compound  space group  system  method  remark  result
Ir-Pd compound IrPd  P4/mmm  -  N12  -  mean ρ_0 × λ over crystal directions 4.907 10⁻¹⁶ Ω m²; ab-plane ρ × λ 4.889 10⁻¹⁶ Ω m²; out-of-plane (c-axis) ρλ product 4.942 10⁻¹⁶ Ω m²; ν_H 0.307; isotropic aggregate V_P 4.970 km/s; transverse elastic wave velocity in the polycrystal 2.624 km/s
MgZn7SSe7  P3m1  -  M05-2X  -  calculated minimum direct band gap 5.071 eV
Ca4PCl5  C2/m  uniaxial strain ε = -1% along [100]  r2SCAN  -  atomic volume 27.3 Å³/atom
In7P3As3Sb  R3m  -  r2SCAN  metallic, and in good metals electrons carry most of the heat; the lattice part leaves out scattering by electrons, so may be too high  lowest optical-branch frequency at the BZ center (negative for an imaginary mode) 24.99 cm^-1; isotropic average of the lattice thermal conductivity tensor at 300 K 13.32 W/m-K; lattice contribution to the thermal conductivity normal to the c axis at 300 K 14.45 W/m-K; lattice thermal conductivity in the c direction at 300 K 11.08 W/m-K; average κ_L at 300 K (isotopically pure) 13.36 W/m-K
Sc3Cu4Si2  P-62m  -  r2SCAN  -  calculated density 5.334 g/cc; mean nearest-neighbor separation 2.523 Å; unit cell dimension a 6.385 Å; lattice constant c 3.925 Å; Cu-site bond distance averaged over the first neighbor shell 2.731 Å
Y-Pd-Cu compound Y3PdCu2  P4/mmm  -  HSE06  -  calculated electronic band gap 0.00 eV
ordered BaS0.25Se0.75  P4/mmm  -  r2SCAN  -  directionally averaged hole effective mass (harmonic mean) 0.565 m0
V2Ni  Fmmm  -  PBEsol  -  bulk modulus B_0 216 GPa
Cu2HgSnTe3Se  Cm  -  MACE-MPA-0 (machine-learned potential)  -  bulk modulus B_0 42 GPa
InGaAl2Sb2As2  Cm  -  PBEsol  -  atomic volume 27.1 Å³/atom
BaSrAl2Ga2O8  P-3  -  r2SCAN  -  maximum zone-centre phonon frequency ω_max of the modelled cell 907.6 cm^-1
Na5H4Cl  Immm  -  r2SCAN  -  calculated minimum direct band gap 4.482 eV
Co-Ni compound Co4Ni  Immm  -  r2SCAN  -  lowest optical-branch frequency at the BZ center (negative for an imaginary mode) 122.2 cm^-1
BaSiF6  Fm-3m  -  PBEsol  -  orientationally averaged electronic relative permittivity ε_r,∞ 1.824; zero-frequency electronic refractive index (directional average) 1.351; optical anisotropy Δn (n_e − n_o) 0.000; lowest optical-branch frequency at the BZ center (negative for an imaginary mode) -28.62 cm^-1
Cd2Zn2S3Se  Amm2  -  PET-MAD-S 1.6 (machine-learned potential)  -  bulk modulus B_0 63 GPa
Mg2CdZnTe4  I-4  -  r2SCAN+D4  -  atomic volume 32.4 Å³/atom
ScInZnSe3  Cmcm  -1% biaxial strain in the (010) plane  r2SCAN+rVV10  -  elastic strain energy 1.403 meV per atom; average in-plane stress (σ_xx + σ_yy)/2 (tensile > 0) -0.949 GPa
In2Ga4N4SbAs  C2  -  r2SCAN  -  mean As–neighbor distance (4 nearest neighbors) 2.822 Å; mean Sb–neighbor distance (4 nearest neighbors) 2.927 Å
rocksalt AlN  -  (111) biaxial strain, ε = -0.5%  PBEsol  -  elastic strain energy 0.977 meV per atom; average in-plane stress (σ_xx + σ_yy)/2 (tensile > 0) -3.689 GPa
ordered NbS0.75Se1.25  P3m1  -  GFN1-xTB (tight binding)  -  N(E) within ~0.4 eV of E_F 1.115 states/eV per atom
Mn2Fe2HfZrSi4  C222  -  r2SCAN  -  unit cell dimension a 5.211 Å; lattice parameter b 10.51 Å; lattice constant c 5.213 Å; calculated density 7.019 g/cc; mean nearest-neighbor separation 2.435 Å; mean Fe–neighbor distance (4 nearest neighbors) 2.362 Å
iridium nickel silicide (IrNiSi4)  R-3m  -  r2SCAN  -  unit cell dimension a 3.916 Å; lattice constant c 19.22 Å; calculated density 7.087 g/cc; mean nearest-neighbor separation 2.363 Å
AgBC4P3N  R3m  -  PBEsol  -  m_e* 1.78 m0
V-Ni-Bi compound VNi6Bi  P4/mmm  (001) biaxial strain, ε = -2%  PBEsol  doubtful: the average over energy may be far from the value at the Fermi level itself, and can even change the other way  N(E) within ~0.2 eV of E_F 0.793 states/eV per atom
Hf-Ta-W compound HfTa2W3  P-3m1  -  HSE06  -  calculated electronic band gap 0.00 eV
NaBaAgVSe4  I-4  -  r2SCAN  -  unit cell dimension a 7.309 Å; lattice constant c 8.234 Å; calculated density 4.795 g/cc; mean nearest-neighbor separation 2.591 Å
Ta-Au compound TaAu5  C2/m  (001) biaxial strain, ε = -1.5%  LDA  doubtful  elastic strain energy 5.554 meV per atom
Nb4N5  I4/m  -  HSEsol  -  calculated electronic band gap 0.00 eV
Si7C  I-42m  at 5 GPa  PET-OMat-S (machine-learned potential)  -  atomic volume 16.6 Å³/atom
scandium niobium sulfide (ScNbS4)  C2/m  -  SCAN  doubtful: it includes the strain energy of another functional's geometry  formation energy -1.35 eV/atom
ZrAl2  P6/mmm  -4.5% uniaxial strain along [1-100], other dimensions held  r2SCAN  -  N(E) within ~0.2 eV of E_F 0.332 states/eV per atom; average band velocity magnitude at E_F 7.123 10⁵ m/s; elastic strain energy 28.55 meV per atom; stress along the uniaxial loading direction (positive for tension) -12.31 GPa
AgPt2Ga  I4/mmm  on the lattice of MgPt2Ga  WC  -  ab-plane ρ × λ 13.28 10⁻¹⁶ Ω m²; out-of-plane (c-axis) ρλ product 7.889 10⁻¹⁶ Ω m²